Calculated properties

LDA gives a TiWNi₂Si₂(010) slab [P2₁/m, monoclinic] (3.6 Å thick) (remark: doubtful: it includes the strain energy of another functional's geometry) a surface formation energy of 2.73 J/m^2. PET-OMat-S (machine-learned potential) gives an IrCoNi₂Al₄(100) slab [I4mm, tetragonal] (4.0 Å thick) a surface formation energy of 1.81 J/m^2. PBEsol gives an AuBi₂Sb(101̄0) slab [R3̄m, rhombohedral] (11.2 Å thick) a surface formation energy of 0.58 J/m^2. PBEsol gives the (001) surface of LiCrGe2O6 [C2/c] (10.2 Å film) a surface formation energy of 1.19 J/m^2. r2SCAN predicts that a Nb₂WRuO₈(010) slab [Cmmm, orthorhombic] (6.9 Å thick) has a surface formation energy of 1.19 J/m^2. PBEsol predicts that a Nb₃Al₂(100) slab [P4/mbm, tetragonal] (13.9 Å thick) has a surface formation energy of 2.63 J/m^2. PET-OMat-S (machine-learned potential) gives a Np₂Pd₂In(100) slab [P4/mbm, tetragonal] (7.5 Å thick) (remark: not the ground state) a surface formation energy of 1.16 J/m^2. PBEsol gives the (110) surface of K3NbO2S2 [Fmm2] (17.2 Å film) a surface formation energy of 0.27 J/m^2. PBEsol predicts that the (101) surface of Hf2Ge [I4/mcm] (6.1 Å film) has a surface formation energy of 2.20 J/m^2. PBEsol+SOC predicts that a VCo₃Ni₄(100) slab [I4/mmm, tetragonal] (3.4 Å thick) (remark: doubtful: it includes the strain energy of another functional's geometry) has a surface formation energy of 2.81 J/m^2. PBEsol gives a Tl₂HgSnTe₄(100) slab [I4̄2m, tetragonal] (4.2 Å thick) a surface formation energy of 0.24 J/m^2. AM05 predicts that an Au₅Cu₃(110) slab [P4/mmm, tetragonal] (6.0 Å thick) (remark: doubtful: it includes the strain energy of another functional's geometry) has a surface formation energy of 1.58 J/m^2. PET-OMAD-S+D3(BJ) (machine-learned potential) gives a CdHg₄SeTe₄(010) slab [Imm2, orthorhombic] (4.6 Å thick) a surface formation energy of 0.36 J/m^2. HSE06 predicts that a wurtzite-derived Mg₂SbN₃(110) slab [Cmc2₁, orthorhombic] (5.1 Å thick) has a surface formation energy of 1.79 J/m^2. mBEEF predicts that a MgZrPd₂(110) slab [P4/mmm, tetragonal] (4.5 Å thick) (remark: doubtful: it includes the strain energy of another functional's geometry) has a surface formation energy of 1.17 J/m^2. HSE06 predicts that a LuBiO₂(112̄0) slab [R3̄m, rhombohedral] (5.1 Å thick) (remark: doubtful: it includes the strain energy of another functional's geometry) has a surface formation energy of 0.99 J/m^2.